PdY$_3$ (Pnma)
functional: r²SCAN
energy width of the hyperbolic regime: 0.00 eV
C* (CIE L*C*h): 3
L*: 79
colour coordinate a*: 0.00
CIE 1976 colour parameter b*: 3
lowest plasma energy E$_p$ over electric-field directions: 1.49 eV

double perovskite CuCs$_2$SbCl$_6$
functional: r2SCAN+rVV10
mass density: 4.02 g/cm3
decomposition energy ΔE$_d$ (compound minus competing phases): 17 meV per atom
cohesive energy (E$_{coh}$): 3.20 eV atom⁻¹

InYSiO$_5$ (C2/c)
functional: r²SCAN
mass density: 5.05 g/cm3
decomposition energy ΔE$_d$ (compound minus competing phases): 9 meV per atom
cohesive energy (E$_{coh}$): 6.15 eV atom⁻¹

CsIBr2 (R-3m)
functional: DD-r2SCANH with spin-orbit coupling
calculated band gap: 3.80 eV

NaSbF$_6$ (P312)
functional: HSE06
calculated band gap: 7.70 eV

Na2PtC2 (P-3m1)
functional: r2SCAN+rVV10
ε(0): 12.9

La2Bi3Te3I9 (Cm)
functional: HSE06+D3
calculated band gap: 2.02 eV

MgGeTe$_2$ (R-3m)
functional: r2SCAN+rVV10
cell volume per atom: 26.4 Å3/atom

AlCoNd$_2$O$_6$ (R-3)
functional: r2SCAN+U
rigidity modulus: 115 GPa
modulus of elasticity: 290 GPa

Zr$_2$CCl$_2$ (P-3m1)
functional: r2SCAN+rVV10
cell volume per atom: 18.3 Å3/atom

BiAuBaLiAs (P4/nmm)
functional: r²SCAN
intrinsic (phonon-limited) resistivity along the easy transport direction at 300 K: 26.76 μΩ-cm
resistivity anisotropy ρ$_{max}$/ρ$_{min}$: 23.02
phonon-limited resistivity at 77 K from the Ziman formula (r2SCAN): 9.09 μΩ-cm
phonon-limited (1/ρ)(dρ/dT) at T = 300 K from r2SCAN: 0.34 % per K
Drude momentum relaxation time at T = 300 K calculated with r²SCAN: 8.2 fs
ħω_p (r²SCAN): 3.90 eV

CeSrO$_3$ (Pnma), temperature: 300
functional: Boltzmann equation in PET-OMat, on a structure that the potential relaxed and DFT didn't
mean lattice thermal conductivity κ$_L$ at 300 K (BTE, machine learning potential): 2.04 W/m·K
lattice thermal conductivity (LTC) along the highest-LTC direction, MLFF-based BTE, 300 K: 2.25 W/m·K
lowest principal lattice thermal conductivity (LTC) at 300 K from a phonon BTE calculation with a machine learning potential (MLP): 1.76 W/m·K
anisotropy factor κ$_{lat}$(max)/κ$_{lat}$(min) at T = 300 K from the BTE with MLIP force constants: 1.28
average isotopically pure lattice thermal conductivity at 300 K (BTE, machine-learning potential): 2.04 W/m·K
mean relative phonon linewidth at 300 K (BTE, machine-learning potential): 5.4 %